With DFT-r2SCAN, we obtain for Tl3Ga9O2S13 (space group P-6) a mean electron mass of 1.10 electron masses.